Boltzmann transport at a constant relaxation time (r2SCAN's bands fitted to HSE06's, with spin-orbit coupling) run on CoGeTe (P21/c) finished: complexity factor Nv*K* for p-type doping of 10²¹ carriers/cm³ at 600 K = 5.7
Boltzmann transport at a constant relaxation time (r2SCAN's bands fitted to HSE06's, with spin-orbit coupling) run on alpha-germanium telluride (R3m) finished: complexity factor Nv*K* for p-type doping of 10²¹ carriers/cm³ at 600 K = 10.6